Simulation summary

1. monoclinic Al5NAs3Sb in Cm: r²SCAN V/N 20.8 A^3/atom
2. LaRuNiAs2 in P4/nmm: GGA-PBEsol V/N 17.1 A^3/atom
3. rhombohedral ZnHgO2 in R-3m: GGA-PBEsol V/N 13.3 A^3/atom
4. tetragonal La4PSe3 in I4/mmm: HSE06 V/N 27.9 A^3/atom
5. Cs2RbGaF6 in Fm-3m: PET-OMat-S (machine-learned potential) V/N 20.3 A^3/atom
6. rhombohedral Hg2Cd3Se5 in R3m: GGA-PBEsol V/N 28.4 A^3/atom
7. hexagonal Ga3RhY2 in P63/mmc: GGA-PBEsol V/N 18.2 A^3/atom
8. cubic MnV3 in Fm-3m: GGA-PBEsol V/N 12.2 A^3/atom